Calculated properties

compound; space group; case; functional; remark; result
FeRu3Al12; Amm2; -1.5% biaxial strain in the (001) plane; SevenNet-0 (machine-learned potential); -; "energy relative to the unstrained cell 2.632 meV/atom; mean in-plane stress, positive in tension -1.690 GPa"
W2MoRh; R-3m; -; r2SCAN; -; formation energy 0.3 eV per atom
SnBaLi2O4; I-42m, No. 121; -; rigid-ion Morse (force field); -; "shear modulus (Hill average) 21.13 GPa; Young's modulus (Hill average) 57.56 GPa; elastic constant C11 131.7 GPa; elastic constant C12 66.52 GPa; elastic constant C13 36.06 GPa; elastic constant C33 99.51 GPa"
NiPb3N2O; P4/mmm, No. 123; -; TM; -; magnetic moment 0.1 μB per atom
Ni3ZnPtFe5; P4mm, No. 99; -; N12; -; formation energy 0.0 eV per atom
GaIn5P4Sb2; Pmm2, No. 25; -; HSE06; -; calculated smallest direct gap 0.566 eV
W2Ru5; R-3m; +2.4% biaxial strain in the (0001) plane; r2SCAN; -; "density of states within about 0.2 eV of the Fermi level 1.090 states/eV per atom; energy relative to the unstrained cell 29.39 meV/atom; mean in-plane stress, positive in tension 12.88 GPa"
Ti2N2Te; P-3m1, No. 164; -; r2SCAN; -; volume 14 Å³ per atom
HfVMoGa4; I-4m2; -; PET-OMAD-S (machine-learned potential); -; volume 15 Å³ per atom
Sn4Si7C; Pm, No. 6; -; MS-B86bl; doubtful: it includes the strain energy of another functional's geometry; formation energy 0.4 eV per atom
Mn4Co2GaSi; P-4m2; -; PBEsol; doubtful; formation energy -0.3 eV per atom
BiAgPdBaSb; Pma2, No. 28; -; LDA; -; density of states within about 0.4 eV of the Fermi level 0.405 states/eV per atom
Co5Ti3; Cmmm, No. 65; [001] axis strained uniaxially by +0.5%; MEAM (force field); -; volume 12 Å³ per atom
Sn6CoLa; P4/mmm, No. 123; at 1 gigapascals; PET-OMat-S (machine-learned potential); -; volume 26 Å³ per atom
Cu2YLaO4; P-3m1, No. 164; -; SCAN; -; volume 17 Å³ per atom
ZnMnSi; P4/nmm; -; SevenNet-0 (machine-learned potential); not the ground state; lowest optical phonon at the zone centre (negative if imaginary) 61.28 cm⁻¹